Computed values

r2SCAN on HSE06 geometries run on diamond cubic silicon, sulfur–oxygen defect pair (S(Si)–Oᵢ), charge +1, spin 1/2, about C1 symmetry, nucleus: Si with 3 Si at 2.31 to 2.32 Å, with the most spin (remark: the isotropic part lacks core polarization) finished: isotropic part of the ²⁹Si hyperfine tensor = -207 MHz, ²⁹Si dipolar hyperfine coupling T (A∥ = a_iso + 2T) = -51.7 MHz
DD-PBE0 on HSE06 geometries run on 4H-silicon carbide, vacancy–fluorine defect pair (V(Si)–Fᵢ), 4H polytype, charge -2, spin 1/2, on the quasi-cubic site of Si, about Cs symmetry, nucleus: Si with 4 C at 1.82 to 1.90 Å, 1.82 Å from the atom with the most spin, mean of 2 alike (remark: the isotropic part lacks core polarization) finished: isotropic part of the ²⁹Si hyperfine tensor = 28.1 MHz, ²⁹Si dipolar hyperfine coupling T (A∥ = a_iso + 2T) = 0.47 MHz
r2SCAN on HSE06 geometries run on quartz (silica) (P3₂21), aluminum-for-silicon substitution (Al(Si)), charge 0, spin 1/2, about C1 symmetry, nucleus: Si with 4 O at 1.60 to 1.62 Å, 3.56 Å from the atom with the most spin (remark: HSE06, which gave the structure, may spread the hole too far; the isotropic part lacks core polarization) finished: isotropic part of the ²⁹Si hyperfine tensor = 3.25 MHz, ²⁹Si dipolar hyperfine coupling T (A∥ = a_iso + 2T) = -0.34 MHz
DD-PBE0 on HSE06 geometries run on orthorhombic disilicon dinitride oxide (Si₂N₂O) (Cmc2₁), nitrogen–hydrogen defect pair (N(O)–Hᵢ), charge +1, spin 1/2, about Cs symmetry, nucleus: Si with 1 O at 1.62 Å and 3 N at 1.71 to 1.74 Å, 3.64 Å from the atom with the most spin, mean of 2 alike (remark: the isotropic part lacks core polarization) finished: isotropic part of the ²⁹Si hyperfine tensor = 4.66 MHz, ²⁹Si dipolar hyperfine coupling T (A∥ = a_iso + 2T) = -0.17 MHz
PBEsol on HSE06 geometries run on β-silicon nitride (P6₃/m), germanium-for-silicon substitution (Ge(Si)), charge -1, spin 1/2, about Cs symmetry, nucleus: Si with 4 N at 1.73 to 1.74 Å, 4.51 Å from the atom with the most spin (remark: this charge is never the stable one; the isotropic part lacks core polarization) finished: isotropic part of the ²⁹Si hyperfine tensor = -23.4 MHz, ²⁹Si dipolar hyperfine coupling T (A∥ = a_iso + 2T) = -0.75 MHz